Crystal	System	Method	Remark	Result
α-cristobalite SiO2(101) at a hydroxyl coverage of 4.9 nm⁻² (one OH per silanol Si)	reaction Ga-O-H* + SiCl4 → Ga-O-SiCl3* + HCl (next cycle's ligand exchange; following O-H* + GaMe3 → O-GaMe2* + CH4 and then O-GaMe2* + H2O → O-GaMe(OH)* + CH4 and then O-GaMe(OH)* + H2O → O-Ga(OH)2* + CH4; the grafted Ga is bonded to one O and one OH of the surface), slab area 1.63 nm² per cell	RPBE//r2SCAN+rVV10	r2SCAN+rVV10 missed its lab check on barriers; a lower path may exist; the saddle covers only part of the step; the starting surface has a lower form	activation barrier (from the adsorbed state) 0.35 eV; transition-state energy (relative to the separated reactants) 0.58 eV; reverse barrier (from the adsorbed products) 0.82 eV; overall barrier (largest rise from any state to a later one, desorption included) 0.58 eV
beta-Si3N4 (0001) surface bearing 6.0 NH2 and 6.0 NH per nm²	etch step (*N)2(*NH)Si(NH2) + HCl(g) + H2O(g) → (*N)2(*NH)SiCl + H2O(g) + NH3(g) (HCl replacing NH2, with H2O as the proton's relay), 1.50 nm^2 surface supercell	RPBE//r2SCAN+rVV10	r2SCAN+rVV10 missed its lab check on barriers; a higher saddle may lie on the way; the saddle covers only a later part of the step	activation barrier (from the adsorbed state) 2.00 eV; transition-state energy (relative to the separated reactants) 1.02 eV
Si(100)-2×1 with the dangling bond of every dimer atom saturated by one F	etch step (*Si)SnF3 → *SiF + SnF2(g) (SnF2 leaving; once the site has reacted with 2 F2; Sn in place of the reacting Si atom), supercell cross-section 1.18 nm²	RPBE//r2SCAN+rVV10	r2SCAN+rVV10 missed its lab check on barriers	activation barrier 0.30 eV; overall barrier (largest rise from any state to a later one, desorption included) 0.30 eV
hydrogenated amorphous silicon, with 10% H (modelled as H12Si108)	reaction Si-Si + CH3OH → Si-OCH3 + H-Si of one molecule with one Si-Si bond, mean over 3 typical bonds	PBE0-D3(BJ) on r2SCAN+rVV10 geometries	barely checked against measurements; a learned potential made the glass; probably about 0.2 eV too low, to judge by coupled cluster on molecules; many such bonds gave no path; at some sites the attacked bond doesn't fully break; at some sites a higher saddle may lie on the way	activation barrier (from the molecule's lowest state beside the bond) 2.59 eV